First-principles data

InAlPAs (space group P3m1), neutral As vacancy (site 3 of 3), 36-atom cell by r2SCAN -> theoretical largest eigenvalue gap in the neighborhood of the Fermi level 0.332 eV, theoretical E_LUMO − E_HOMO 0.000 eV
HfRu, slab cut parallel to the (110) plane, ~11 Å thick, outermost Hf replaced by Be by r2SCAN -> density of states within about 0.2 eV of the Fermi energy 0.432 states/eV per atom
CsYHgS3 (space group No. 63) by PBEsol -> electron effective mass 0.31 m_0
2H-germanium, (10-11)-oriented surface, H-terminated 14.0 Å slab by LDA -> theoretical bandgap energy 0.48 eV
α-PbO2-type germanium dioxide, (100)-oriented surface, 6.5 Å thick layer by HSE06@PBE -> VBM depth below vacuum 9.78 eV
NiAl2 (space group No. 139), gallium at the aluminum position (GaAl), 1 out of 18 by rev-vdW-DF2 -> density of states within about 0.4 eV of the Fermi energy 0.277 states/eV per atom
SnGeBi4Te8 (space group No. 12), ultrathin sheet, number of layers: 2 by rev-vdW-DF2 -> VBM depth below vacuum 5.08 eV
WMoSe4 (space group No. 9) by PBE+D3(BJ) -> average interlayer spacing 6.352 Å
SrCaPCl (space group No. 123), (110)-oriented surface, 12.1 Å thick layer by PBEsol -> theoretical bandgap energy 0.58 eV
CuSnO2 (space group P4mm), sheet, 1 layer by LDA (remark: doubtful) -> workfunction 5.41 eV
Sc2TiSiO7 (space group No. 8) by PBE (remark: without LO-TO splitting) -> highest-frequency Γ mode without LO–TO splitting 974 cm^-1
B2 nickel monoaluminide (space group No. 221), (110)-oriented surface, 6.1 Å thick layer by PW91 (remark: doubtful: it includes the strain energy of another functional's geometry) -> surface formation energy 1.48 J/m^2